Simulation summary

Task: estimate the transition-state theory on rev-vdW-DF2//r2SCAN+rVV10 result for the reaction Ta(NMe2)5 → Ta(NMe2)4* + NMe2* (Ta(NMe2)5 = pentakis(dimethylamido)tantalum) on amorphous Al2O3 film surface with an areal OH density of 7.2/nm² (surface cell area 1.11 nm², p = 10 Pa) (remark: this method missed its lab check on sticking probabilities; a higher saddle may lie on the way; a lower path may exist; crowded by its periodic images; includes a rearrangement of the surface; one patch of a glass that a learned potential made; other bonds change too; the slab has a lower form; with estimated vibrations).
Answer: log10[k(250 °C)/s⁻¹] for the adsorbed precursor state reacting -10.6

Task: estimate the r2SCAN+rVV10 result for wurtzite AlN with Be on 4.17% of the cation sites and Hf on 4.17% of the cation sites (stress-free, one quasi-random Al44Be2Hf2N48 cell, uniform polarization reversal through the layered hexagonal structure) (remark: not checked against measurements).
Answer: polarization reversal barrier 202.2 meV per formula unit, energy offset of the reversed-polarization state from the starting state, without dopant migration -0.4 meV per formula unit and spontaneous polarization P_s (half the switched charge along c) 132.5 μC/cm2

Q: What does r²SCAN give for a pair made of a substitutional B impurity at the Si site and a C self-interstitial in 4H-SiC (4H polytype, charge -1, on the Si site with 4 C at 1.88 to 1.89 Å, atom: C with 1 B at 1.48 Å and 2 C at 1.60 Å, part of the defect)?
A: The net Bader charge on C in the ground state is -1.10 e.

Q: What does GGA-PBEsol give for the polar Pca2₁ phase of ZrO2 with 12.5 cat.% Ga and compensating vacancies on 3.12% of O sites (coherently strained (001) film, 0% biaxial, disorder represented by one Zr28Ga4O62 quasirandom cell, single ferroelectric domain, 1-axis long, 3-axis parallel to the fluorite-referenced polarization) (remark: not checked against measurements; the polar phase is strongly distorted)?
A: The piezoelectric tensor component e33 is -1.13 C/m², the piezoelectric tensor component e31 is 1.10 C/m², the piezoelectric tensor component e32 is -2.11 C/m², the piezoelectric tensor component e15 is -0.01 C/m² and the piezoelectric tensor component e24 is 0.92 C/m².

Task: estimate the ωB97M-V//ωB97X-D3(BJ) result for gaseous In(O2CH)3 (name: tris(formato)indium).
Answer: ΔE_relax (cation, neutral geometry → rearranged cation geometry) -1.11 eV

Q: What does transition-state theory on optB88-vdW//r2SCAN+rVV10 give for the reaction HfCl4 → HfCl3* + Cl* at a full inhibitor layer of aniline (bound by aniline + OH* → C6H6N* + H2O; 4.3 per nm²), less one molecule per cell, on amorphous InGaZnO4 with 6.9 OH per nm² (1.16 nm² cell, gas at 10 Pa) (remark: not checked against measurements; from a constrained structure, not a true saddle; one patch of a glass that a learned potential made; the product can fall back, so it assumes a further step that takes 1 s; the slab has a lower form; with estimated vibrations)?
A: The common logarithm of the net per-site reaction rate in s⁻¹ at 150 °C, competition from other reactions ignored is -2.0, the common logarithm of the net per-site reaction rate in s⁻¹ at 250 °C, competition from other reactions ignored is -3.6 and the common logarithm of the net per-site reaction rate in s⁻¹ at 350 °C, competition from other reactions ignored is -5.2.

Q: What does r²SCAN give for interstitial H near the a-HfO2/a-Al2O3 interface (d = 1.9 Å from interface 2 into a-Al2O3, bonding: 1 O (q = +1), 2 Hf (q = -1), E_F = VBM of a-HfO2, reference: molecular H2) (remark: one site in one model; the H stays a proton, with its electrons on the stack's own atoms; not checked against measurements)?
A: The formation energy of the 0 charge state is 1.73 eV.

Task: estimate the harmonic transition-state theory on r2SCAN+rVV10//rev-vdW-DF2 result for the elementary step cyclo[CCCH2CH2CH(O)CHCH2CH2]* + O* -> cyclo[CCCH2CH2CCH(O)CH2CH2]* + OH* on the Ir(211) surface (remark: the same calculation in rev-vdW-DF2 missed its lab check on barriers; a lower path, on which other bonds change too, may exist; a much lower path may exist).
Answer: lg(k_f/s⁻¹) at 200 °C, site-normalised, unit coverages -12.5, lg(k_f/s⁻¹) at 300 °C, site-normalised, unit coverages -8.0, lg(k_f/s⁻¹) at 400 °C, site-normalised, unit coverages -4.8 and lg(k_rev/s⁻¹) at 300 °C, site-normalised, unit coverages -7.5

Q: What does rev-vdW-DF2 give for the formation of SiIN(C(CH3)(NCH(CH3)2))(CH(CH3)2)* and I* from SiI2N(C(CH3)(NCH(CH3)2))(CH(CH3)2)* on the NiSi(111) surface terminated by Ni and Si atoms (remark: this method missed its lab check; the saddle has no imaginary mode on a rigid slab; close to its periodic image, so may depend on the cell's size)?
A: The E_a from the adsorbed reactant is 0.10 eV.

Task: estimate the HSE result for an interstitial Ru atom in indium phosphide (InP) (remark: a lower state may be missing; less sure for a partly filled d or f shell; a charge may not be stable; this method missed its lab check).
Answer: (2+/+) charge transition level above the VBM 0.29 eV and (2+/+) charge transition level below the CBM 1.12 eV

Q: What does ωB97M(2)//PBE0-D3(BJ) give for the gas-phase reaction Ti(vinyl)4 → Ti(vinyl)3 + vinyl (remark: not checked against measurements)?
A: The bond dissociation enthalpy, ΔH_298 is 250.0 kJ mol⁻¹.

Q: What does PBE0-D3(BJ)//ωB97X-D3(BJ) give for the gas-phase electron-impact dissociative ionization e + OsOF3 → OsF3⁺ + O + 2e (remark: not checked against measurements)?
A: The thermodynamic threshold energy at 0 K is 14.90 eV.

Q: What does LAK with a full core hole on r2SCAN geometries give for an O atom (neighbours Ga at 1.82 Å (which has 4 O), Zn at 1.97 Å (5 O), In at 2.03 Å (6 O)) in amorphous In-Ga-Zn-O (In:Ga:Zn = 1:3:6) (undefected host, quenched structure no. 4, broadening width 1 eV, energies corrected to reproduce the experimental peak in ZnO) (remark: not checked against measurements; a learned potential made the glass)?
A: The O K-edge absorption intensity at the top of peak 1 of 2 (as a cross section) is 0.76 Mb and the σ_peak (O K-edge, 2nd of 2 peaks) is 0.93 Mb.

Task: estimate the HSE06-D3(BJ)//r2SCAN+rVV10 result for the reaction [C5H9O2]* + MoO2Cl2 → Cl* + [C5H9O2]MoO2Cl at a full inhibitor layer of pivalic acid (bound by tBuCOOH + NH2* → C5H9O2* + NH3; 3.4 per nm²) on amorphous Si3N4 with 4.3×10¹⁴ cm⁻² NH2 and 4.3×10¹⁴ cm⁻² NH (1.16 nm² of surface per supercell) (remark: not checked against measurements; its edge-sharing tetrahedra may be unusually reactive; one patch of a glass that a learned potential made; the by-product is still bonded; the slab has a lower form).
Answer: energy of reaction for forming the intermediate from isolated reactants (by-product not yet released) 0.98 eV

Q: What does DFT-LDA give for the polar Pca2₁ phase of Hf0.5Zr0.5O2 with 6.25 cat.% Gd and compensating vacancies on 1.56% of O sites (in-plane lattice fixed to the polar phase's (111) plane at +1% biaxial strain, most stable orientation of this phase, one Hf15Zr15Gd2O63 special quasirandom structure) (remark: not checked against measurements)?
A: The smallest of the three pseudocubic lattice parameters is 5.038 Å, the intermediate axis length of the pseudocubic unit cell is 5.065 Å and the largest of the three pseudocubic cell lengths is 5.228 Å.

Q: What does transition-state theory on r2SCAN+rVV10 give for the reaction Ru(tmm)(CO)3 → Ru(tmm)(CO)2* + CO* (Ru(tmm)(CO)3 = tricarbonyl(trimethylenemethane)ruthenium) at a full inhibitor layer of (dimethylamino)trimethylsilane (bound by SiMe3(NMe2) → SiC5H14N* + ½ H2; 2.0 per nm²), less one molecule per cell, on bare Mo(110) slab (surface cell area 1.54 nm², p = 10 Pa) (remark: not checked against measurements; from a constrained structure, not a true saddle; the product can fall back, so it assumes a further step that takes 1 s; with estimated vibrations)?
A: The common logarithm of the net per-site reaction rate in s⁻¹ at 150 °C, competition from other reactions ignored is -6.4, the common logarithm of the net per-site reaction rate in s⁻¹ at 250 °C, competition from other reactions ignored is -5.1 and the common logarithm of the net per-site reaction rate in s⁻¹ at 350 °C, competition from other reactions ignored is -4.2.

Q: What does RPBE//r2SCAN+rVV10 give for the etch step Br2(g) → Br (on 1 Hf and 1 O) + Br (on 2 Hf) (Br2 breaking its Br-Br bond) on bare monoclinic HfO2(001) (1.06 nm² cell) (remark: not checked against measurements; a higher saddle may lie on the way; the saddle covers only a later part of the step; the saddle covers only part of the step; the surface is metastable, as it has a lower form)?
A: The reverse activation energy is 0.20 eV.

Q: What does r2SCAN+rVV10 give for one Mo atom on suspended single-layer 1H-WS2 with two adjacent S2 double vacancies, each an empty column (at the first-order saddle point of the penetration path)?
A: The distance of the atom from the monolayer mid-plane is 0.63 Å, the q_Bader(Mo) is 0.32 e, the local magnetic moment on the Mo atom from Hirshfeld partitioning is 0.00 μ_B, the net magnetic moment (spin) is 0 μ_B, the nearest-neighbour Mo–W distance is 2.32 Å and the nearest-neighbour Mo–S distance is 2.60 Å.

Q: What does r2SCAN+rVV10 give for an antiparallel bilayer of MoSe2 with its upper layer shifted 5/12 of the cell's long diagonal from AbA AcA stacking (sites lettered from the bottom, anions in capitals, AbA BaB is at 1/3) (remark: not checked against measurements)?
A: The total energy referenced to the AbA BaB-stacked structure is 10.45 meV per unit cell and the interlayer separation measured between the facing planes of atoms is 3.317 Å.

Q: What does r2SCAN+rVV10 give for the reaction Si-O + H2O → Si-OH + H-O of one molecule with one Si-O bond in SiO2 in non-crystalline form (one site chosen for a low-lying TS, d(Si–O) = 1.63 Å, ∠Si–O–Si = 117°, 4 O on the attacked Si, 2 Si on the leaving O) (remark: a learned potential made the glass)?
A: The calculated band gap at Γ of the host cell before the molecule is added is 6.27 eV and the calculated Γ-point band gap of the supercell in the pre-reaction complex is 5.42 eV.

Task: estimate the binary-encounter-Bethe (BEB) theory on Hartree-Fock orbitals with an ωB97M-V threshold result for gaseous Co(CO)2(NO)(N2) (name: dicarbonyl(dinitrogen)(nitrosyl)cobalt) (remark: not checked against measurements; its ionization threshold is unsure; Hartree-Fock's electronic state may differ from DFT's; spin-contaminated).
Answer: maximum total electron ionization cross section σ_max 12.7 Å² and position of the maximum in the electron ionisation cross-section 107 eV

Q: What does transition-state theory on PBEsol with r2SCAN+rVV10's prefactor give for an isolated Co adatom on Au(111) (remark: the same calculation in r2SCAN+rVV10 missed its lab check on barriers)?
A: The hopping rate per path in the easiest direction at 25 °C is 3.3e+10 s⁻¹ and the hopping rate per path in the easiest direction at 100 °C is 8.2e+10 s⁻¹.

Task: estimate the r2SCAN+rVV10//rev-vdW-DF2 result for Al(iPr-amd)(C2H5)2* dissociation on Al/Ni-terminated NiAl(110) (forming Al(C2H5)2* + iPr-amd*) (iPr-amd: N,N'-diisopropylacetamidinate) (remark: the same calculation in rev-vdW-DF2 missed its lab check; a much lower path may exist; DFT didn't follow the whole path).
Answer: E_a from the adsorbed reactant 1.03 eV and transition-state level on the energy profile, with the gas-phase reactant as zero 0.04 eV

Task: estimate the r2SCAN+rVV10 result for bis(acetylacetonato)dicarbonylruthenium adsorbed on a full inhibitor layer of aniline (bound by aniline → C6H6N* + ½ H2; 1.9 per nm²) on bare Ru(0001) slab (1.57 nm² of surface per supercell) (remark: not checked against measurements).
Answer: adsorption energy for molecular (undissociated) adsorption, negative if favorable -2.62 eV

Task: estimate the HSE06 on r2SCAN+rVV10 geometries result for polar orthorhombic (Pca21) HfO2 with In on 3.12% of the cation sites and Ta on 3.12% of the cation sites (stress-free, one quasi-random Hf30InTaO64 cell, uniform polarization reversal with the polar and spacer layers swapping roles).
Answer: calculated energy band gap (at the transition state) 5.85 eV

Task: estimate the transition-state theory on r2SCAN+rVV10 result for the reaction Si-O + NH3 → Si-NH2 + H-O of one molecule with one Si-O bond in organosilicate glass (SiCOH) with one methyl group to each Si (modelled as Si22C22O33H66) (at one 1.63 Å bond picked as typical, with the attacked Si bonded to 3 O and 1 C, and the leaving O to 2 Si at an angle of 148° to the bond) (remark: not checked against measurements; the glass is a bond-switching model; no tunnelling or back reaction).
Answer: log₁₀(k_0/s⁻¹) at 900 °C, with the zero-point term absorbed into the prefactor k_0 11.3

Q: What does HSE06 on r2SCAN geometries give for an O atom (bonded to 2 In, 1 Ga and 1 Zn at 1.99 to 2.18 Å) in amorphous In-Ga-Zn-O (In:Ga:Zn = 1:3:2) (melt-quench model no. 3, without defects) (remark: such values missed their lab check; a learned potential made the glass)?
A: The oxygen-17 quadrupolar coupling C_Q is -2.64 MHz.

Q: What does ωB97X-D3(BJ) give for gaseous Ge2⁺ (quartet, cation of: digermanium)?
A: The Hirshfeld charge q(Ge) per atom is 0.50 e and the Hirshfeld N_α − N_β for each Ge atom is 1.5.

Task: estimate the r2SCAN+rVV10 result for wurtzite GaN with 16.7% Mg and 16.7% Si on the cation sublattice ((0001)-oriented film at +2% biaxial strain, single Ga32Mg8Si8N48 special quasirandom structure, monodomain) (remark: this method missed its lab check).
Answer: d33,eff of a clamped film along the film normal 3.84 pm/V

Task: estimate the a collision-limit estimate on ωB97M-V//PBE0-D3(BJ) result for the gas-phase reaction [Ti(SMe)4]2 → 2 Ti(SMe)4 (remark: not checked against measurements).
Answer: log₁₀ of the upper-bound high-pressure-limit rate coefficient in s⁻¹ at 200 °C 8.7, log₁₀ of the upper-bound high-pressure-limit rate coefficient in s⁻¹ at 300 °C 10.9 and log₁₀ of the upper-bound high-pressure-limit rate coefficient in s⁻¹ at 400 °C 12.3

Q: What does r²SCAN give for a Si vacancy in hafnium silicide (HfSi2) [Cmcm, orthorhombic] (4-fold Wyckoff position with m2m site symmetry, lowest form of this kind found)?
A: The Ω_rel (supercell size: 108 sites) is -4.5 Å3.

Q: What does PBE0-D3(BJ) on r2SCAN+rVV10 geometries give for the reaction Si-N + H2 → Si-H + H-N of one molecule with one Si-N bond in a-SiCN:H with 39 at.% H (modeled as Si36N22C28H54) (for one typical Si–N bond of length 1.78 Å, Si bound to 3 N and 1 C, departing N bound to 3 Si, Si–N–Si angles of 120° and 125° to this bond) (remark: barely checked against measurements; the glass is a bond-switching model; other bonds change too; probably about 0.2 eV too low, to judge by coupled cluster on molecules; the highest of 3 saddles; a higher saddle may lie on the way)?
A: The transition state energy E_TS (referenced to the free gas and pristine glass) is 2.13 eV and the reaction barrier measured from the molecule's most stable state beside the bond is 2.23 eV.